DFT results

ZrAgIn(001) surface [Pnma], sites: 1
functional: RPA, on RPBE's structures
H adsorption energy (RPA): -0.14 eV
ΔE_ads of OH at the RPA level: -0.22 eV
E_ads(H) − E_ads(OH) (RPA): 0.08 eV

NiB(210) surface [Pnma]
functional: the study of adsorption in HSE06 (starting from r2SCAN's structures)
HSE06-calculated hydrogen adsorption energy ΔE_H: -0.41 eV
energy of adsorption of CO from the Heyd–Scuseria–Ernzerhof (HSE06) functional: -1.18 eV
atomic hydrogen adsorption energy minus CO adsorption energy with the HSE06 hybrid functional: 0.77 eV